Calculated properties

At the harmonic transition-state theory on RPBE//rev-vdW-DF2 level, the reaction O2* → 2 O* on Si-terminated CoSi2(111) (remark: it probably has a faster way to split; no saddle, as the path falls straight to the products; a reactant or product has no intact minimum) shows a lg(k_rev/s⁻¹) at 300 °C, site-normalised, unit coverages of -13.2.